Q: What does r²SCAN give for a neutral aluminum vacancy defect (site 1 of 3) in tetragonal La2Au3AgAl4 (P-4m2) (30 atoms per supercell)?
A: The mean outward relaxation of the nearest neighbours around the defect is -0.014 Å and the maximum change in position of a host atom is 0.117 Å.